crystal & symmetry & theory & ΔH$_f$ [eV/atom] \\
\hline
Na$_2$BiAsO$_6$ & R$\bar{3}$ & DFT-r2SCAN & -1.33 \\
RbLiF$_2$ & C2/c & DFT-r2SCAN & -3.02 \\